In-Ga-Zn oxide (amorphous, 5:1:6 metal atomic ratio), Ga atom (neighbours O at 1.85, 1.94, 2.05 and 2.10 Å; H at 1.59 Å; nearest metal Zn at 3.14 Å; 1.59 Å from the defect) at interstitial H (charge -1; as H on metal; nearest metals Ga at 1.6 Å, Ga at 2.4 Å, Zn at 2.4 Å, Zn at 2.9 Å and In at 3.2 Å) by LAK ΔSCF on r²SCAN geometries (remark: not checked against measurements; a learned potential made the glass; usually not the lowest form at this charge; without the cell's charged background, about 0.2 eV higher per unit of positive charge) => ΔE_B(Ga 2p) with respect to the pristine-film Ga average -0.33 eV
initially bare CoSi2(111), ending in a Si-Co-Si trilayer, after adsorbing 24.6 H per nm², surface area of 1.10 nm² per cell by r²SCAN+rVV10 (remark: a rebuilt layer, which a real surface needn't reach; from a provisional projection) => mean H-Si ICOHP (added H bonded to 1 Co and 1 Si) -3.64 eV, mean H-Si bond order ICOBI (added H bonded to 1 Co and 1 Si) 0.43, mean H-Co ICOHP (added H bonded to 1 Co and 1 Si) -1.83 eV, mean H-Co bond order ICOBI (added H bonded to 1 Co and 1 Si) 0.26
YAl3N4 (Cm), interstitial C, an ordered alloy by DFT-HSE06 (remark: a lower state may be missing; this method missed its lab check on levels) => ZPL (e⁻ capture at q = +2) 1.88 eV, E_rel (e⁻ capture at q = +2) 1.53 eV
In-Ga-Zn oxide (amorphous, 1:3:2 metal atomic ratio), Ga atom (neighbours O at 1.84, 1.85, 1.85 and 1.87 Å; nearest metal Ga at 2.96 Å), sample 7, generated by quenching, no defect introduced by DFT-r2SCAN (remark: not checked against measurements; a learned potential made the glass) => initial-state ΔBE(Ga 1s) vs. the Ga mean in the defect-free film 0.12 eV
a regular O atom near the interface of amorphous SiO2 on amorphous InGaZnO4, 1.5 Å into the amorphous SiO2 from interface 2, total charge +1, reaction: among the atoms of O-H, a step that breaks Ga-O, Zn-O, Zn-O and O-H and forms Ga-O and O-H by DFT-r2SCAN (remark: one path at one site in one model; a more direct path may be much lower; an end point may not be fully relaxed; more than one step, with one saddle converged; only H's modes are counted, with one too many at the saddle; not checked against measurements) => ZPE correction to the forward barrier (H) 0.010 eV, zero-point vibrational energy (ZPVE) correction to the forward barrier height, deuterium case 0.007 eV, ΔZPE of the reverse barrier with hydrogen 0.002 eV, ΔE_ZPE,rev (D) 0.001 eV, ZPE correction to the reaction energy (H) 0.007 eV, ZPE correction to ΔE_rxn with D in place of H 0.005 eV
Mo(CO)5/Mo(321) adsorption system by RPBE//rev-vdW-DF2 (remark: the same calculation in rev-vdW-DF2 missed its lab check) => formation energy referenced to solid Mo and gas-phase CH4, H2O and H2 7.33 eV
Si0.5Ge0.5(100)-(2×1), with one H on each dimer atom versus amorphous SiO2 with 4.1 OH per nm², initial uptake of tricarbonyl(trimethylenemethane)ruthenium after the inhibitor (dimethylamino)trimethylsilane (100 Pa; a full layer wherever it stays), p_precursor = 10 Pa by transition-state theory on rev-vdW-DF2//r²SCAN+rVV10 (no better than guessing on published processes) (remark: this method missed its lab check on sticking probabilities; first steps on ideal surfaces, not a film's selectivity; one patch of a glass that a learned potential made; the limits are for a further step that takes 1 s or no time; the reference surface relaxed to a lower form; the slab has a lower form; this approach missed its lab check on selectivity; uptake on H-terminated SiGe is rough; uptake on SiO2 is rough) => lower bound on log₁₀ of the uptake rate on H-passivated SiGe relative to that on SiO2 (T = 150 °C) 19.2, lower bound on log₁₀ of the uptake rate on H-passivated SiGe relative to that on SiO2 (T = 250 °C) 15.7, upper bound on log₁₀[r_uptake(H-terminated SiGe)/r_uptake(SiO2)] at T = 150 °C 24.4, upper bound on log₁₀[r_uptake(H-terminated SiGe)/r_uptake(SiO2)] at T = 250 °C 21.2
amorphous InGaZnO4, O atom (bonded to 1 In, 1 Ga and 2 Zn; to 1 In, 2 Ga and 1 Zn without the defect; 2.25 Å from the defect) at an O vacancy (charge 0; the missing O was bonded to 1 In, 1 Ga and 2 Zn; nearest metals Ga at 1.7 Å, Zn at 1.8 Å, Zn at 2.3 Å, In at 2.4 Å and Zn at 3.2 Å) by HSE06 on r²SCAN geometries (remark: such values missed their lab check; a learned potential made the glass) => ¹⁷O quadrupole coupling constant (C_Q) 3.53 MHz
clean Si(001)-2×1, band of the antisymmetric Si-C stretch of C bonded to four Si (mixed with the motion of the slab's own bonds; twist of SiH2 bonded to C and Si; one mode per cell) at the reacting site after the step Si2H6(g) → Si2H5* + H* (at the two atoms of one dimer (bare Si and bare C)), 2.4 nm² cell by rev-vdW-DF2 (remark: not checked against measurements; the product may have lower forms; less sure, as it couples to atoms that were held) => integrated IR absorption intensity per cell, polarised along the surface normal 0.0 km/mol
exchange reaction HfCl4(g) + SiH(CH3)3(g) → HfHCl3(g) + SiCl(CH3)3(g) by ωB97M-V//ωB97X-D3(BJ) => quantum tunnelling correction factor at 100 °C from the Eckart model for the highest transition state 1, quantum tunnelling correction factor at 200 °C from the Eckart model for the highest transition state 1, quantum tunnelling correction factor at 300 °C from the Eckart model for the highest transition state 1, quantum tunnelling correction factor at 400 °C from the Eckart model for the highest transition state 1
wurtzite OZn (P6_3mc), Mg–Li defect pair (MgZn–LiZn), charge -1, atom: Li with 4 O at 1.97 to 1.98 Å, part of the defect by PBEsol ΔSCF on r²SCAN geometries (remark: such values missed their lab check, which had only other elements) => Li 1s core-level binding energy shift relative to substitutional Li on the Zn site in charge state -1 0.01 eV
gaseous SbH, name: antimony monohydride by binary-encounter-Bethe (BEB) theory on Hartree-Fock orbitals with an ωB97M-V threshold (remark: not checked against measurements) => 10 eV total electron ionisation (EI) cross-section 0.497 Å², 12 eV total electron ionisation (EI) cross-section 1.30 Å², 15 eV total electron ionisation (EI) cross-section 2.53 Å², 20 eV total electron ionisation (EI) cross-section 3.95 Å², 30 eV total electron ionisation (EI) cross-section 5.41 Å², 50 eV total electron ionisation (EI) cross-section 5.89 Å²